{"compound": "(101) surface of α-cristobalite SiO2 with 4.9 Q³ silanols/nm²", "system": "band of the O-H stretch of hydrogen-bonded OH bonded to Si (2 modes per cell) at the reacting site before the step Hf-O-H* + AlMe3 → Hf-O-AlMe2* + CH4 (earlier: HfCl4 binds at O-H and loses Cl as HCl, then H2O replaces the grafted group's Cl with OH, releasing HCl (three times)), A_cell = 1.6 nm²", "method": "rev-vdW-DF2", "remark": "not checked against measurements", "I_IR per cell (E ⊥ surface) [km/mol]": 440}